B2 GaCo (Pm-3m) by r2SCAN meta-GGA -> net magnetization 0.0 μB per atom
tetragonal Be2Si2BAs5 (I-42d) by HSE06 hybrid DFT -> calculated minimum vertical gap between the valence and conduction bands 1.48 eV, calculated band gap in the presence of spin-orbit coupling 1.38 eV
BaMnO2 (P3121), (01-12) surface by r2SCAN meta-GGA (remark: on (01−12), next to Ba and Mn, at a higher saddle than the lowest, with the bond at 1.92 Å) -> r2SCAN transition-state energy for H2 dissociation 0.84 eV
trigonal Dy2O2Se (P-3m1) by r2SCAN meta-GGA -> modulus of rigidity 70 GPa, Young's modulus E 176 GPa
Y8Al3AsO19 (P21) by r2SCAN meta-GGA -> ΔE_f -3.5 eV atom⁻¹
triclinic Hg8Mg2SeS9 (P1) by r2SCAN+rVV10 -> ionisation energy of a hydrogen-like donor 17.2 meV, donor Bohr radius 20.5 Å, static dielectric constant for point-charge screening 20.5
tetragonal Sn2Sr2BaO7 (P4_2/mnm) by r2SCAN meta-GGA -> ΔE_f -2.6 eV atom⁻¹
orthorhombic dimanganese boride(1 0 0) slab by r2SCAN meta-GGA -> surface energy 2.6 J m⁻²
orthorhombic AlIn2As3 (Cmc2_1) by r2SCAN+rVV10 -> net magnetization 0.0 μB per atom
monoclinic RuBa3O6(1 1 -1) slab (P2_1/c) by HSE06, as a correction to r2SCAN+rVV10 (remark: from the mean of two faces 0.6 eV apart; about 0.7 eV more on a face of like energy) -> IP_HSE06 5.21 eV, HSE06 electron affinity of the most stable surface 3.88 eV
orthorhombic InHg2Au2Pd11Sb2 (Cmmm) by r2SCAN meta-GGA -> V/N 17 Å³/atom
tetragonal Ga3Pt2Li2Si(1 1 2) slab (P-4m2) by r2SCAN meta-GGA -> surface energy 0.7 J m⁻²
calcium-ferrite-type CaGa2O4 (Pnma) by G₀W₀@r2SCAN (with r2SCAN's spin-orbit coupling added) -> calculated G0W0+SOC direct band gap 5.79 eV, calculated difference between the direct and fundamental band gaps (G0W0+SOC) 0.13 eV
hexagonal InPdAc (P-62m) by GGA-PBEsol -> net magnetization 0.0 μB per atom
orthorhombic Pd3La2Na (Cmcm) by r2SCAN meta-GGA -> B_0 47 GPa
cubic CoLaGe(1 1 0) slab (P2_13), non-spin-polarized by r2SCAN meta-GGA -> workfunction 2.7 eV
monoclinic Ca3Mn2C5N10 (C2/m) by r2SCAN+rVV10 -> V/N 13 Å³/atom
orthorhombic HfAlF7 (Pnma) by r2SCAN meta-GGA -> B_0 100 GPa
orthorhombic Ti2HfN3 (Cmcm) by r2SCAN meta-GGA -> net magnetization 0.0 μB per atom
rock-salt BaO (Fm-3m) by DD-r2SCANH with spin-orbit coupling -> lowest direct band-to-band transition energy minus band gap in DD-r2SCANH 0.00 eV
triclinic LiBa8Cu3As7O32S (P1) by r2SCAN+U -> ΔE_f -2.2 eV atom⁻¹
monoclinic Al3GaSb2As2 (C2) by r2SCAN+rVV10 -> V/N 26 Å³/atom
orthorhombic Ba5P3 (Cmcm) by r2SCAN+rVV10 -> ΔE_f -1.1 eV atom⁻¹
cubic ZrC53 (F-43m) by HSE06 hybrid DFT -> calculated band gap 3.3 eV
tetragonal W4BaB4(0 0 1) slab (I-42m) by r2SCAN meta-GGA -> surface energy 0.2 J m⁻²
monoclinic Ag3Ru2SbS6O24 (C2) by r2SCAN+U -> calculated band gap 2.0 eV
HgVO2(PO4) (P21/c) by HSE06 hybrid DFT -> V/N 16 Å³/atom
Y3IrO (Cmcm), (010) surface by r2SCAN meta-GGA (remark: on (010), next to Y) -> r²SCAN barrier height ΔE‡ for dissociating adsorbed H2 0.01 eV, r2SCAN transition-state energy for H2 dissociation -0.09 eV
PbBi30TcSe40S8 (P1) by HSE06 hybrid DFT -> calculated band gap 0.7 eV
orthorhombic Cu7V10Mg (Amm2) by HSE06 hybrid DFT -> calculated band gap 0.0 eV
Zr2GeSeS4 (R3m), (0001) surface by r2SCAN meta-GGA -> surface energy 0.0 J m⁻²
Cs2MgF4 (I4/mmm) by r2SCAN meta-GGA -> net magnetization 0.0 μB per atom